{"compound": "LuAuSn", "space_group": "P63mc, hexagonal", "method": "r2SCAN", "shear modulus [GPa]": 47, "Young's modulus [GPa]": 119}
{"compound": "fergusonite cerium niobate", "method": "r2SCAN", "shear modulus [GPa]": 47, "Young's modulus [GPa]": 125}
{"compound": "B1 lanthanum monoselenide", "method": "r2SCAN", "shear modulus [GPa]": 33, "Young's modulus [GPa]": 86}
{"compound": "LiSc3Al2", "space_group": "P4/nmm, tetragonal", "method": "r2SCAN", "shear modulus [GPa]": 44, "Young's modulus [GPa]": 108}
{"compound": "Na2BeCl4", "space_group": "Fddd", "method": "r2SCAN", "shear modulus [GPa]": 11, "Young's modulus [GPa]": 28}
{"compound": "Rb2PdTeO5", "space_group": "Imma, orthorhombic", "method": "r2SCAN", "shear modulus [GPa]": 49, "Young's modulus [GPa]": 124}
{"compound": "B2 TiZn", "space_group": "Pm-3m", "method": "r2SCAN", "shear modulus [GPa]": 60, "Young's modulus [GPa]": 156}
{"compound": "TaAs (tantalum arsenide)", "space_group": "I41md, tetragonal", "method": "PBE", "shear modulus [GPa]": 95.8, "Young's modulus [GPa]": 243}
{"compound": "Li5Mg3MoO8F", "space_group": "R3, rhombohedral", "method": "r2SCAN", "shear modulus [GPa]": 70, "Young's modulus [GPa]": 171}
{"compound": "K2SrTa2O7", "space_group": "I4/mmm, tetragonal", "method": "r²SCAN+rVV10", "shear modulus [GPa]": 61, "Young's modulus [GPa]": 157}
{"compound": "perovskite InCrO3", "method": "PBE", "shear modulus [GPa]": 85, "Young's modulus [GPa]": 221}
{"compound": "V6WRe", "space_group": "Pm-3, cubic", "method": "r2SCAN", "shear modulus [GPa]": 33, "Young's modulus [GPa]": 96}
{"compound": "CaWMoO7", "space_group": "P-1, triclinic", "method": "r2SCAN", "shear modulus [GPa]": 44, "Young's modulus [GPa]": 113}
{"compound": "Zr2Ir6B", "space_group": "Fm-3m, cubic", "method": "r2SCAN", "shear modulus [GPa]": 154, "Young's modulus [GPa]": 392}
{"compound": "K2TiReO6", "space_group": "Fm-3m", "method": "PBE", "shear modulus [GPa]": 109, "Young's modulus [GPa]": 269}
{"compound": "TiVB4", "space_group": "Pmmm, orthorhombic", "system": "spin polarization neglected", "method": "r2SCAN", "shear modulus [GPa]": 260, "Young's modulus [GPa]": 595}
{"compound": "CsBiTe2", "space_group": "P-3m1, trigonal", "method": "r²SCAN+rVV10", "shear modulus [GPa]": 15, "Young's modulus [GPa]": 37}
{"compound": "Cs2AgGaF6", "space_group": "Fm-3m, cubic", "method": "r²SCAN+rVV10", "shear modulus [GPa]": 18, "Young's modulus [GPa]": 48}
{"compound": "BaPd2As2", "space_group": "P4/nmm, tetragonal", "method": "r2SCAN", "shear modulus [GPa]": 35, "Young's modulus [GPa]": 92}
{"compound": "LaRu2P2", "space_group": "I4/mmm, tetragonal", "method": "r2SCAN", "shear modulus [GPa]": 68.5, "Young's modulus [GPa]": 174}
{"compound": "ZrPd2Si2", "space_group": "I4/mmm, tetragonal", "method": "r2SCAN", "shear modulus [GPa]": 62, "Young's modulus [GPa]": 166}
{"compound": "SmRu2", "space_group": "R-3m, rhombohedral", "method": "PBE", "shear modulus [GPa]": 32.6, "Young's modulus [GPa]": 91}
{"compound": "CsRbNb2O6", "space_group": "P-1", "method": "r2SCAN", "shear modulus [GPa]": 17, "Young's modulus [GPa]": 43}
{"compound": "TiFe2Ge2", "space_group": "I4/mmm, tetragonal", "method": "r2SCAN", "shear modulus [GPa]": 36, "Young's modulus [GPa]": 98}
{"compound": "AgBi2O2Br3", "space_group": "I4/mmm, tetragonal", "method": "r²SCAN+rVV10", "shear modulus [GPa]": 18.7, "Young's modulus [GPa]": 50.1}
{"compound": "Pt8Pb", "space_group": "I4/mmm", "method": "r2SCAN", "shear modulus [GPa]": 43, "Young's modulus [GPa]": 122}
{"compound": "WO3", "space_group": "Ibam", "method": "r²SCAN+rVV10", "shear modulus [GPa]": 72, "Young's modulus [GPa]": 173}
{"compound": "Mo2PdB3", "space_group": "Cmcm", "method": "r2SCAN", "shear modulus [GPa]": 141, "Young's modulus [GPa]": 364}
{"compound": "A15 Mo3Ga", "space_group": "Pm-3n", "method": "r2SCAN", "shear modulus [GPa]": 127, "Young's modulus [GPa]": 325}
{"compound": "ScHfAl4", "space_group": "F-43m, cubic", "method": "r2SCAN", "shear modulus [GPa]": 97, "Young's modulus [GPa]": 225}
{"compound": "MgCo6P4", "space_group": "I4/mmm, tetragonal", "method": "r2SCAN", "shear modulus [GPa]": 113.5, "Young's modulus [GPa]": 287}
{"compound": "SrPtP", "space_group": "P63/mmc, hexagonal", "method": "r2SCAN", "shear modulus [GPa]": 41, "Young's modulus [GPa]": 107}